amorphous Ga-Zn oxide (Ga:Zn = 1:5), O atom (bonded to 1 Ga and 3 Zn; 3.96 Å from the defect) at an O vacancy (charge 0; the missing O was bonded to 1 Ga and 3 Zn; nearest metals Ga at 1.6 Å, Zn at 1.7 Å, Zn at 2.6 Å, Zn at 2.8 Å and Ga at 3.2 Å) by r2SCAN (remark: not checked against measurements; a learned potential made the glass; with the core hole its sign may differ) -> initial-state O 1s core-level shift (CLS) from the mean O binding energy in the defect-free film 0.11 eV, O 1s binding energy shift without final-state effects, relative to the same atom in the absence of the defect 0.24 eV
reaction SiH3N(CH3)2* → N(CH3)2* + SiH3* on Ni-terminated δ-Ni2Si(100) (axes b < a < c) precovered with 5.7 Cl per nm², slab cell with a surface area of 1.05 nm² by harmonic transition-state theory on optB88-vdW//rev-vdW-DF2 (remark: the same calculation in rev-vdW-DF2 missed its lab check on clean surfaces' barriers; the layer rearranges into a higher form than its reference, and a lower one may exist; it may split as it lands; may be too fast, as any rise to the separated fragments isn't counted) -> log10 k$_{fwd}$ (s⁻¹) at 200 °C 2.7, log10 k$_{fwd}$ (s⁻¹) at 300 °C 4.2, log10 k$_{fwd}$ (s⁻¹) at 400 °C 5.2
diamond cubic Si [Fd-3m], B on Si's site next to N on Si's site, net spin 0 μB at charge 0 and 1 μB at charge -1 by DD-r2SCAN -> generalised configuration coordinate offset ΔQ between the 0 and -1 charge states 0.73 amu^½ Å, largest atom displacement on changing charge state, 0/-1 0.08 angstrom
Cu in place of one Ni atom 4.3 Å below the Al-terminated NiAl(100) surface by RPBE on rescaled rev-vdW-DF2 geometries (remark: the same calculation in rev-vdW-DF2 missed its lab check on pure metals; the clean slab may be magnetic) -> formation energy of substitutional Cu on the Ni site, referenced to solid Cu and ferromagnetic solid Ni 0.86 eV
outward hopping of B at the Si termination of PtSi(011), axis convention b < a < c, θ(B) = 1.3 nm⁻², hop from the preferred site 0–2.37 Å deep to the preferred adsorption site by BEEF-vdW on rescaled rev-vdW-DF2 geometries (remark: not checked against measurements; a host atom moved far off its site; a lower route may have been missed; the saddle leads to a state with a displaced host atom) -> overall barrier height excluding zero-point energy 0.75 eV
4H-silicon carbide [P6$_3$mc], C$_\text{i}$-F$_\text{i}$ associate, lowest-energy structure taken separately for each charge by HSE06 (remark: not checked against measurements) -> change in defect formation energy at -1.5% volumetric strain under hydrostatic deformation, charge state -3, Fermi level at the VBM 446 meV, change in defect formation energy at +1.5% volumetric strain under hydrostatic deformation, charge state -3, Fermi level at the VBM -439 meV, change in defect formation energy at -2% biaxial strain in the (001) plane for charge state -3, with the Fermi level at the VBM 907 meV, change in defect formation energy at +2% biaxial strain in the (001) plane for charge state -3, with the Fermi level at the VBM -1459 meV, formation energy at -1% strain under [100] uniaxial stress relative to the unstrained crystal, charge state -3, energetically most favourable orientation, Fermi level at the valence band maximum -146 meV, formation energy at +1% strain under [100] uniaxial stress relative to the unstrained crystal, charge state -3, energetically most favourable orientation, Fermi level at the valence band maximum -431 meV
α-cristobalite SiO2(101) with 4.9 single silanols per nm², band of the O-H stretch of OH bonded to Ga and Si (one mode per cell) at the reacting site after the step Ga-O-H* + HfCl4 → Ga-O-HfCl3* + HCl (earlier: GaMe3 binds at O-H and loses Me as CH4, then H2O replaces the grafted group's Me with OH, releasing CH4 (twice)), 1.6 nm² cell by rev-vdW-DF2 (remark: the product may have lower forms) -> mean length of the bonds involved in the stretch 0.978 angstrom
a-InGaO (In:Ga = 3:1), Ga atom (bonded to 4 O; 3.50 Å from the defect) at interstitial H (charge -1; as a hydroxyl; nearest metals Ga at 2.3 Å, In at 2.6 Å, In at 2.8 Å, Ga at 3.0 Å and In at 3.3 Å) by HSE06 on r2SCAN geometries (remark: such values missed their lab check; a learned potential made the glass; the structure isn't a minimum in HSE06; it may ionize in a larger cell; metals trap two of the electrons, and in HSE06 such forms are almost never as stable as charge +1; includes a lasting rearrangement of the glass) -> ⁷¹Ga C_Q -11.9 MHz
a-InGaZnO (In:Ga:Zn = 2:3:1), Ga atom (bonded to 4 O; 3.62 Å from the defect) at interstitial H (charge -1; as H on metal; nearest metals Ga at 1.7 Å, Zn at 1.7 Å, Ga at 2.5 Å, In at 3.5 Å and In at 3.6 Å) by r2SCAN (remark: such values missed their lab check; a learned potential made the glass; usually not the lowest form at this charge; includes a lasting rearrangement of the glass; the sign means little, as η is near 1) -> ⁷¹Ga C_Q -23.3 MHz, EFG asymmetry parameter η 0.97
bare Al(111) substrate, ordered monolayer of the alkyne C20H38 (R-C≡CH → RCC* + ½ H2, R = octadecyl), coverage 3.63 molecules nm⁻², 1 per surface cell by optB88-vdW on rev-vdW-DF2 geometries (remark: this kind of calculation missed its lab check; such changes were mostly too negative; noisy by about 0.05 eV; a thicker slab binds a little more weakly) -> WF shift vs. uncoated substrate -1.16 eV
a-InZnO (In:Zn = 1:5), Zn atom (bonded to 4 O; 3.79 Å from the defect) at an O vacancy holding one H (charge -1; as H on metal; the missing O was bonded to 4 Zn; nearest metals Zn at 1.7 Å, Zn at 1.8 Å, Zn at 1.9 Å, Zn at 2.1 Å and Zn at 3.2 Å) by r2SCAN (remark: not checked against measurements; a learned potential made the glass; it may ionize in a larger cell; metals trap two of the electrons, and in HSE06 such forms are almost never as stable as charge +1; without the cell's charged background, about 0.2 eV higher per unit of positive charge; with the core hole its sign may differ) -> initial-state Zn 1s core-level shift (CLS) from the mean Zn binding energy in the defect-free film 0.17 eV, Zn 1s binding energy shift without final-state effects, relative to the same atom in the absence of the defect 0.01 eV
cluster-model (Si10, H-capped, (111)-like) corner Si(OH)-Si bond under oxidation by H$_2$O$_2$ with HF in aqueous solution, 3 additional explicit water molecules, 1 M preassociated etchant, stepwise oxidation by r2SCAN-D4/SMD//B3LYP-D4 (remark: this method missed its lab check; the change with temperature is unreliable) -> lg(k/s⁻¹) per bond from Eyring theory at 80 °C and c(preassociated etchant) = 1 mol/L -1.0
B_C–H complex near the SiO$_2$/4H-SiC(11-20) interface, Δz = 2.2 Å into 4H-SiC from interface 1 by HISS (remark: one site in one model; includes a wider rearrangement of the stack; the passivant doesn't stay bonded at the defect; its depth differs with its charge; not checked against measurements) -> H binding energy at fixed charge state q = +3 (free-atom reference, positive = bound) 2.56 eV, H binding energy at fixed charge state q = +2 (free-atom reference, positive = bound) 2.49 eV, E$_{bind}$ relative to an isolated H atom (Fermi energy at the 4H-SiC VBM, positive for exothermic binding) 2.56 eV
a-Si$_2$N$_2$O carrying 1.7 NH$_2$, 3.4 OH and 3.4 NH groups per square nanometre, surface Si atom (bonded to O and 2 N, and to O of the adsorbate; 1.9 Å below the adsorbate-free surface's top heavy atom) beside adsorbed atomic O, adsorbed at a surface density of 0.85 × 10¹⁴ per cm² by r2SCAN ΔSCF on r2SCAN+rVV10 geometries (remark: its lab check passed, but had no case like this; one small patch, and a learned potential made the glass; the surface is metastable, as it has a lower form; a bond of the surface opens) -> Si 2p3/2 BE (vs. E$_{vac}$ of the adsorbate-free surface, one-point calibration to experiment) 106.93 eV, binding energy offset of the silicon 2p3/2 photoemission peak from the substrate's own peak 0.27 eV, initial-state contribution to the Si 2p3/2 core-level shift relative to the substrate peak 0.02 eV, final-state contribution to the Si 2p3/2 core-level shift relative to the substrate peak 0.25 eV
reaction Al(C2H5)3Cl* + ZrCpCl2* → Zr(C2H5)CpCl2* + Al(C2H5)2Cl* on Al-terminated D023-ZrAl3(110) by harmonic transition-state theory on optB88-vdW//rev-vdW-DF2 (remark: the same calculation in rev-vdW-DF2 missed its lab check on barriers; a bond is so stretched that an adsorbate may be little more than its pieces; further bonds break past the saddle) -> log10 of the reverse rate constant in s⁻¹ at 300 °C, per site at unit coverages 0.9
ferroelectric o-phase (Pca21) HfO$_2$ (001) layer between two grounded Zr-terminated ZrB$_2$ (0001) contacts, 8 cation layers, mismatch taken up by straining the AlB$_2$-type ZrB$_2$, abrupt interfaces, no domain walls, P = 0 taken at cubic fluorite by r2SCAN+rVV10 (remark: not checked against measurements) -> normalized out-of-plane polarization P/P$_{bulk}$ in the middle of the film 91 %